Simulation summary

We ran PBEsol on CdNaRbF6 in No. 149 (+4.5% shear deformation between [11-20] and [0001]) and found that its lowest optical phonon at the zone centre (negative if imaginary) is 41.85 cm⁻¹. We ran PET-OMat-S (machine-learned potential) on Al5Mn in No. 189 (biaxially strained by +1.5% in the (0001) plane, cell otherwise fixed) and found that its lowest optical phonon at the zone centre (negative if imaginary) is 134.9 cm⁻¹. When MoTa4 in No. 166 (uniaxially strained by +1.5% along [11-20]) is calculated with EAM (force field), the lowest optical phonon at the zone centre (negative if imaginary) is 111.9 cm⁻¹. When Ga5N2AsSb2 in No. 160 is calculated with PBEsol, the lowest optical phonon at the zone centre (negative if imaginary) is 29.50 cm⁻¹.